DFT results

crystal & space group & functional & result \\
\hline
rhombohedral Ni$_3$PtO$_6$ & R3 & r²SCAN+U & Pt spin moment magnitude (with SOC) 0.17 μ_B; total spin magnetization with SOC 4.03 μB per formula unit \\
trigonal Sc$_2$Pd$_3$Zn & P$\bar{3}$m1 & r2SCAN meta-GGA & interband imaginary permittivity ε″ at 0.5 eV 112; interband imaginary permittivity ε″ at 0.75 eV 37; interband imaginary permittivity ε″ at 1 eV 19; interband imaginary permittivity ε″ at 1.25 eV 14; interband imaginary permittivity ε″ at 1.5 eV 8.3; interband imaginary permittivity ε″ at 2 eV 5.4 \\
trigonal MgZnSeS & P3m1 & r2SCAN meta-GGA & first-order pressure coefficient of the electronic gap 52.4 meV/GPa; theoretical band-gap deformation potential dE_g/d ln V -3.17 eV; theoretical hydrostatic deformation potential of the lowest direct gap (dE/d ln V) -3.17 eV; incompressibility K 60.4 GPa \\
monoclinic BaPdScTe$_3$ & P2$_1$/m & r²SCAN+rVV10 & ω$_p$ 1.61 eV; RMS Fermi velocity 3.15 ×10⁵ m/s; figure of merit ρ$_{0λ}$ 61.3 ×10⁻¹⁶ Ω m²; ω$_p$,min 0.81 eV; max. plasma freq. 2.43 eV; resistivity × MFP along the best axis 28.2 ×10⁻¹⁶ Ω m² \\